First-principles data

- Ag4CdLa2Tl (space group P4/mmm, no. 123), [001], [110] shear strain component = +5.4%: GGA-PBE near-Fermi-level density of states (DOS, window half-width ≈ 0.2 eV) 0.682 states/eV per atom, total energy per atom referenced to zero strain 3.315 meV/atom, shear stress 0.789 GPa
- Mn2Te3Zn (space group P-3m1, no. 164): r²SCAN near-Fermi-level density of states (DOS, window half-width ≈ 0.2 eV) 0.438 states/eV per atom, degree of spin polarisation around E_F 13.83 %, maximum atom-resolved spin moment 4.180 μB
- Sc6MgCdC2 (space group Fm-3m): optB88-vdW near-Fermi-level density of states (DOS, window half-width ≈ 0.2 eV) 1.354 states/eV per atom
- KTiPCl (space group R3m), -1.5% uniaxial strain along [0001]: GGA-PBEsol near-Fermi-level density of states (DOS, window half-width ≈ 0.2 eV) 0.481 states/eV per atom, ⟨v_F⟩ 0.984 10⁵ m/s, degree of spin polarisation around E_F 86.20 %, maximum atom-resolved spin moment 0.679 μB, total energy per atom referenced to zero strain 1.218 meV/atom, uniaxial stress σ (positive in tension) -0.989 GPa
- PdPtSi2 (space group Pmc21, no. 26), -2% (001) biaxial strain: RPBE (remark: doubtful: the k-mesh, or the interpolation on it, may be too coarse) near-Fermi-level density of states (DOS, window half-width ≈ 0.2 eV) 0.256 states/eV per atom
- NaLiBi2O6 (space group Cmmm): GGA-PBE (remark: doubtful) near-Fermi-level density of states (DOS, window half-width ≈ 0.2 eV) 0.097 states/eV per atom
- FeNiPt2 (space group P-6m2, no. 187): GGA-PBE near-Fermi-level density of states (DOS, window half-width ≈ 0.2 eV) 1.058 states/eV per atom, ⟨v_F⟩ 3.051 10⁵ m/s, degree of spin polarisation around E_F -61.71 %, maximum atom-resolved spin moment 2.915 μB
- NbTiN2 (space group P3m1): GGA-PBE near-Fermi-level density of states (DOS, window half-width ≈ 0.2 eV) 0.714 states/eV per atom, ⟨v_F⟩ 2.785 10⁵ m/s
- CGeTi2 MAX phase (space group P63/mmc, no. 194): SCAN near-Fermi-level density of states (DOS, window half-width ≈ 0.2 eV) 0.391 states/eV per atom
- AgCo2Ir (space group P4/mmm, no. 123): GGA-PBE near-Fermi-level density of states (DOS, window half-width ≈ 0.2 eV) 1.161 states/eV per atom, ⟨v_F⟩ 3.189 10⁵ m/s, degree of spin polarisation around E_F -55.44 %, maximum atom-resolved spin moment 1.921 μB, Drude plasma energy ħω_p averaged over directions 6.115 eV, basal-plane Drude plasma energy ħω_p 6.039 eV
- Al5Ni2 (space group I4/mmm, no. 139), +2.4% [110] uniaxial strain: r2SCAN+rVV10 near-Fermi-level density of states (DOS, window half-width ≈ 0.2 eV) 0.301 states/eV per atom
- Si2CGe (space group P3m1): GGA-PBEsol near-Fermi-level density of states (DOS, window half-width ≈ 0.2 eV) 0.162 states/eV per atom, ⟨v_F⟩ 4.723 10⁵ m/s
- GaP2Sb (space group P-4m2, no. 115): optB88-vdW near-Fermi-level density of states (DOS, window half-width ≈ 0.2 eV) 0.444 states/eV per atom, ⟨v_F⟩ 4.971 10⁵ m/s
- NiPd2RuSi2 (space group P3m1, no. 156): r²SCAN near-Fermi-level density of states (DOS, window half-width ≈ 0.2 eV) 0.484 states/eV per atom
- Ge2IrTi (space group Pmn21, no. 31): GGA-PBEsol near-Fermi-level density of states (DOS, window half-width ≈ 0.2 eV) 0.606 states/eV per atom
- AuBiSeTe (space group P3m1, no. 156), at 2 GPa: GGA-PBE near-Fermi-level density of states (DOS, window half-width ≈ 0.2 eV) 0.240 states/eV per atom, ⟨v_F⟩ 3.416 10⁵ m/s
- Co3Ge2RuSi2 (space group Cm, no. 8), -1% (001) biaxial strain: GGA-PBE near-Fermi-level density of states (DOS, window half-width ≈ 0.2 eV) 0.606 states/eV per atom, total energy per atom referenced to zero strain 2.150 meV/atom, average in-plane stress (σ_xx + σ_yy)/2 (tensile > 0) -2.910 GPa
- W3Ru (space group P2/m): revTPSS near-Fermi-level density of states (DOS, window half-width ≈ 0.2 eV) 0.844 states/eV per atom, ⟨v_F⟩ 4.525 10⁵ m/s
- AsFeNSb (space group R3m, no. 160): LDA (remark: doubtful) near-Fermi-level density of states (DOS, window half-width ≈ 0.2 eV) 0.566 states/eV per atom, ⟨v_F⟩ 5.876 10⁵ m/s
- SiSnTa (space group P3212, no. 153), keeping the TaGeSi lattice: GGA-PBEsol near-Fermi-level density of states (DOS, window half-width ≈ 0.2 eV) 0.374 states/eV per atom
- Pb2BiTaO6 (space group P4/mmm), at 9 GPa: r²SCAN near-Fermi-level density of states (DOS, window half-width ≈ 0.2 eV) 0.200 states/eV per atom
- Cu2Pt (space group Fm-3m, no. 225): WC near-Fermi-level density of states (DOS, window half-width ≈ 0.2 eV) 0.397 states/eV per atom, second-order elastic constant C11 148.0 GPa, second-order elastic constant C12 148.9 GPa, second-order elastic constant C44 -1.22 GPa
- TaSn2S6 (space group P-3m1): PBE+D3(BJ) near-Fermi-level density of states (DOS, window half-width ≈ 0.2 eV) 0.230 states/eV per atom
- PdNiPb (space group P4/nmm), on the lattice of PdNiGe: r²SCAN near-Fermi-level density of states (DOS, window half-width ≈ 0.2 eV) 0.211 states/eV per atom
- MoTe4Zr (space group P2/m, no. 10): rVV10 near-Fermi-level density of states (DOS, window half-width ≈ 0.2 eV) 0.751 states/eV per atom
- KNb2O6Sc (space group P4/mmm, no. 123): GGA-PBE near-Fermi-level density of states (DOS, window half-width ≈ 0.2 eV) 0.509 states/eV per atom
- S2Zr (space group Fm-3m, no. 225): LDA (VWN) (remark: doubtful) near-Fermi-level density of states (DOS, window half-width ≈ 0.2 eV) 0.219 states/eV per atom
- C4NbTa2Ti (space group R3m, no. 160): GGA-PBEsol near-Fermi-level density of states (DOS, window half-width ≈ 0.2 eV) 0.313 states/eV per atom
- fcc Mo: r²SCAN near-Fermi-level density of states (DOS, window half-width ≈ 0.2 eV) 1.209 states/eV per atom, ⟨v_F⟩ 5.571 10⁵ m/s
- NiPdPt2Si4 (space group Pm, no. 6): LDA near-Fermi-level density of states (DOS, window half-width ≈ 0.2 eV) 0.264 states/eV per atom
- AlBi2FeO6 (space group P4/mmm, no. 123), at 4.5 GPa: optB88-vdW near-Fermi-level density of states (DOS, window half-width ≈ 0.2 eV) 0.326 states/eV per atom, degree of spin polarisation around E_F -60.51 %
- CSi (space group Imm2, no. 44): LDA (remark: doubtful) near-Fermi-level density of states (DOS, window half-width ≈ 0.2 eV) 0.235 states/eV per atom